Calculations on Bi12HfO20 (I23) with HSE yield a theoretical direct gap Eg^dir of 3.89 eV. With HSE06+D3, we obtain for CdAlSbSe (R3m) a mean atomic volume of 28 Å^3/atom. With r2SCAN+U, we obtain for CuNiVO4 (P4122) a net spin moment of 0.3 μ_B/atom. With HSE, we obtain for GdIn10GaGe6Te36 (P1) a theoretical direct gap Eg^dir of 1.28 eV.